Calculated properties

compound  case  theory  remark  result
hydroxylated (101) face of α-cristobalite (SiO2) bearing 4.9 Q³ silanols per nm²  etch step (*O)3Zr(OH) + HF(g) → (*O)3ZrF + H2O(g) (HF replacing OH; Zr in place of the reacting Si atom), cell area 1.63 nm²  rev-vdW-DF2//r2SCAN+rVV10  not checked against measurements; a lower adsorbed state, with the proton already passed, may exist  energy of adsorption before reaction (negative = favourable) -0.65 eV
clean InP(001) with the (2×4) mixed-dimer reconstruction  reaction PH2C(CH3)3(g) → PHC(CH3)3* + H* (dissociative adsorption; PHC(CH3)3 goes to the In atom and H to the P atom) at the two atoms of one dimer (bare In and bare P), 2.77 nm² supercell  rev-vdW-DF2//r2SCAN+rVV10  not checked against measurements  ΔE_ads before reaction (negative if bound) -0.86 eV; reaction energy ΔE, separated reactants → product -0.73 eV
Si0.5Ge0.5(100)-2×1 with one H saturating the dangling bond of each dimer atom  etch step (*GeH)(*Si)2SiH + H2O(g) → (*GeH)(*Si)SiH(OH) + *SiH (H2O breaking the Si-Si back bond), initial d(Si–H) = 1.49 Å, d(Si–Si) = 2.35 and 2.36 Å, d(Si–Ge) = 2.46 Å at the reacting Si, 2.36 Å bond cleaved, 1.22 nm² supercell  RPBE//r2SCAN+rVV10  not checked against measurements; one random arrangement of the alloy  energy of adsorption before reaction (negative = favourable) 0.11 eV; ΔE (separated reactants → product) 0.27 eV; ΔE_r for the best of the sites examined (separated reactants to product) 0.23 eV
(2×1)-reconstructed Si(100) surface with each dimer atom capped by a single H  etch step (*O)(*Si)(*SiH)SiH + HCl(g) → (*O)(*SiH)SiHCl + *SiH (HCl breaking the Si-Si back bond; O inserted in one of its back bonds), cell area 1.18 nm²  HSE06-D3(BJ)//r2SCAN+rVV10 with a ωB97M-V cluster correction  not checked against measurements  energy of adsorption before reaction (negative = favourable) -0.19 eV; ΔE (separated reactants → product) -0.98 eV
bare NiAl(110) surface  etch step HCl(g) → Cl (on 1 Al and 2 Ni) + H (on 1 Al and 1 Ni) (HCl breaking its H-Cl bond), 0.92 nm² supercell  r2SCAN+rVV10  not checked against measurements  adsorption energy of the reactant in the initial state, negative when bound -0.24 eV; ΔE_rxn (separated reactants → product) -1.40 eV
NH2/NH-terminated β-Si3N4(0001) (6.0 NH2/nm², 6.0 NH/nm²)  etch step (*N)2(*NH)SiCl + HF(g) → (*N)2SiClF···*NH2 (HF adding across the Si-N back bond (to *NH)), cell area 1.50 nm²  HSE06-D3(BJ)//r2SCAN+rVV10 with a ωB97M-V cluster correction  not checked against measurements  energy of adsorption before reaction (negative = favourable) -0.71 eV; ΔE (separated reactants → product) 0.31 eV
H-terminated Si(001)-(2×1) apart from the reaction site, with one C atom in the nearest equivalent top-layer site not bonded to the reaction site  reaction SiHCl3(g) → SiHCl2* + Cl* (dissociative adsorption) at the two atoms of one dimer (bare Si and bare Si), 2.36 nm² supercell  HSE06-D3(BJ)//r2SCAN+rVV10 with a ωB97M-V cluster correction  not checked against measurements  ΔE_ads before reaction (negative if bound) -0.58 eV; reaction energy ΔE, separated reactants → product -2.58 eV
hydroxylated wz-ZnO(0001) with 5.6 bridging OH per nm²  reaction O-H* + AlCl3 → O-AlCl2* + HCl (first ligand exchange), 1.08 nm² supercell  rev-vdW-DF2//r2SCAN+rVV10  not checked against measurements; a more strongly bound state lies off this path; the polar slab has an unscreened field  ΔE_ads before reaction (negative if bound) -3.29 eV